Simulation summary

NiRuSi4 (#123), (101) facet, film thickness 9.5 Å; PBEsol; mean NN distance: 2.333 Å; z_max − z_min of the slab's atomic positions: 7.728 Å; shortest interatomic contact: 2.281 Å
TiZrHfN3 (#44), (010) facet, film thickness 8.9 Å; PBEsol; density of states within about 0.2 eV of the Fermi energy: 0.450 states/eV per atom
InPbLi2 (#123); revPBE; density of states within about 0.4 eV of the Fermi energy: 0.331 states/eV per atom
Ge5Sn (P3m1), (11-20) surface, 6.2 Å film, hydrogen-capped; PBEsol; calculated minimum direct energy gap: 1.404 eV
InAl5P6 (P1); HSE06@PBE; calculated largest spacing between adjacent energy levels near the Fermi level: 2.465 eV; calculated energy of the lowest unoccupied state relative to the highest occupied state: 2.465 eV
NiAs-type CuSn, (10-10) facet, film thickness 7.1 Å; r2SCAN (remark: doubtful); density of states within about 0.2 eV of the Fermi energy: 0.465 states/eV per atom
Sb2STe2 (#160); PBEsol0; calculated largest spacing between adjacent energy levels near the Fermi level: 1.155 eV; calculated energy of the lowest unoccupied state relative to the highest occupied state: 1.155 eV
Cu3AgO2 (#166); mBJ; calculated bandgap: 1.02 eV
SnLi (#10), (110) facet, film thickness 5.4 Å; PBE; mean NN distance: 2.905 Å; z_max − z_min of the slab's atomic positions: 3.430 Å; shortest interatomic contact: 2.878 Å
ordered Hf0.5Zr0.5In (#11), (010) facet, film thickness 4.1 Å; PBEsol (remark: doubtful); density of states within about 0.2 eV of the Fermi energy: 0.847 states/eV per atom
B1 PbSe, neutral Se vacancy defect, 32 atoms/cell; AM05 (remark: doubtful: the moment doesn't fit the electron count, so bands are partly filled on this k-mesh); total spin magnetic moment of the cell: 0.748 μB; highest spin magnetic moment among all atomic sites: 0.051 μB
β-InSe, ultrathin sheet, N = 3 layers; LDA; VBM depth below vacuum: 5.65 eV
InAl3As3Sb (Cm); PBE; CBM effective mass: 0.09 mₑ
ScRu2 (P63/mmc), Hf substituting for Sc, 25% Hf; r2SCAN; density of states within about 0.4 eV of the Fermi energy: 0.964 states/eV per atom
ordered In0.6Al0.4P0.6As0.4 (#8), neutral In vacancy defect (site 2 of 3), supercell size: 30 atoms, reference: pure elements; LAK (remark: doubtful: it includes the strain energy of another functional's geometry); formation energy E_f: 3.21 eV
Li2BaGeS4 (#121), (100) facet, film thickness 10.0 Å; r2SCAN; VBM depth below vacuum: 6.36 eV